InBi (P4/nmm), strained +1.5% in shear between [100] and [001] by HSEsol → lowest optical-branch frequency at the BZ center (negative for an imaginary mode) 42.79 cm⁻¹
Co₂Ge₂Si (P3̄m1) by MACE-MPA-0 (machine-learned potential) → lowest optical-branch frequency at the BZ center (negative for an imaginary mode) 141.8 cm⁻¹